{"compound": "Ta2NbMoCo12", "space_group": "Imm2, No. 44", "method": "WC", "remark": "doubtful: the average over energy may be far from the value at the Fermi level itself, and can even change the other way", "density of states within about 0.4 eV of the Fermi level [states/eV per atom]": 1.042}